DFT results

EAM (force field) predicts that monoclinic ordered W0.25Mo0.75 [P2/m, No. 10] (+3% uniaxial deformation along [100]) has an E_strained − E_unstrained of 13.06 meV per atom and a σ (uniaxial, tension positive) of 8.637 GPa.
rVV10 gives trigonal PbSb4Te7 [P-3m1, No. 164] a volume of 34.4 Å^3/atom.
PBEsol predicts that monoclinic Nb6CP5 [P2/m, No. 10] has a lattice parameter along the a axis of 6.108 angstrom, a b of 3.409 angstrom, a cell length c of 8.726 angstrom, a crystallographic density Dx of 6.622 g/cm^3, a mean NN distance of 2.369 angstrom and a ∠(a, c) of the conventional cell of 90.89 °.
PBE predicts that orthorhombic TiNb [Cmmm, No. 65] has a Fermi-level density of states of 1.754 states/eV per atom and a mean Fermi velocity ⟨vF⟩ of 3.468 10⁵ m/s.
PBE+D3(BJ) gives monoclinic TiPtSe4 [P2/m, No. 10] a crystallographic density Dx of 7.465 g/cm^3, a mean NN distance of 2.539 angstrom, a lattice parameter along the a axis of 5.645 angstrom, a b of 3.644 angstrom, a cell length c of 6.046 angstrom and a ∠(a, c) of the conventional cell of 91.64 °.
HSE06 predicts that a 2D form of VSe2 (under an in-plane biaxial strain of +0.5%) (remark: not the ground state; doubtful) has a maximum atom-resolved spin moment of 1.244 μB.
PBEsol gives cubic AuInCr4S8 [F-43m, No. 216] (treated as non-magnetic) a lattice parameter along the a axis of 9.827 angstrom, a crystallographic density Dx of 5.432 g/cm^3 and a mean NN distance of 2.280 angstrom.
LDA predicts that monoclinic CoAu2Cu [C2/m, No. 12] ((100) plane strained biaxially by +2%) has a net magnetization of 0.41 μ_B/atom.
PBE gives rhombohedral ordered CdSe0.5Te0.5 [R-3m, No. 166] a N(E) within ~0.2 eV of EF of 0.320 states/eV per atom and a mean Fermi velocity ⟨vF⟩ of 4.354 10⁵ m/s.
MACE-MPA-0 (machine-learned potential) gives monoclinic NbGeSiO6 [P2, No. 3] (remark: doubtful: it relaxed to a cell whose proportions differ from the given one's by over 8%; without LO-TO splitting) a maximum zone-center phonon frequency (no LO-TO splitting) of 933 cm-1.
SevenNet-0 (machine-learned potential) predicts that rhombohedral HfZr4C2P3 [R-3m, No. 166] has a G_Hill of 81.44 GPa, a VRH Young's modulus of 206.9 GPa, an elastic constant C11 of 256.8 GPa, an elastic constant C12 of 89.38 GPa, an elastic constant C13 of 112.6 GPa and an elastic constant C33 of 211.7 GPa.
PET-OMAD-S+D3(BJ) (machine-learned potential) gives trigonal In6As3SbP2 [P31m, No. 157] (-1% uniaxial deformation along [0001]) an E_strained − E_unstrained of 0.800 meV per atom and a σ (uniaxial, tension positive) of -0.921 GPa.